DFT results

3R-MoS₂, Niᵢ | DD-RSH-CAM | d_NN(Ni–S) at q = +2 2.40 Å | d_NN(Ni–S) at q = +1 2.15 Å | d_NN(Ni–S) at q = 0 2.16 Å
Ni_W in free-standing monolayer 2H-WS₂ | HSE06 (remark: such sites, shapes and spins missed their lab check) | minimum Ni–S distance for defect charge +1 2.39 Å | Bader charge of Ni for the defect in charge state +1 0.71 e | minimum Ni–S distance for defect charge 0 2.40 Å | Bader charge of Ni for the defect in charge state 0 0.74 e | net magnetic moment from spin at q = -1 5 μB | minimum Ni–S distance for defect charge -1 2.40 Å